Crystal & Case & Functional & Remark & Initial-state chemical shift of the O 1s binding energy from its mean in the defect-free film [eV] & Initial-state O 1s core-level binding energy shift relative to the same atom in the defect-free structure [eV] \\
\hline
amorphous InGaZnO4 of low density (5.53 g/cm³) & O atom (bonded to 2 In and 1 Ga; 2.72 Å from the defect) at an O vacancy holding two H (charge 0; as two H on metals; the missing O was bonded to 4 In; nearest metals In at 2.1 Å, In at 2.3 Å, In at 2.3 Å, In at 2.5 Å and Zn at 3.5 Å) & DFT (r2SCAN) & not checked against measurements; a learned potential made the glass; the structure isn't a minimum in HSE06; with the core hole its sign may differ & 0.21 & 0.40 \\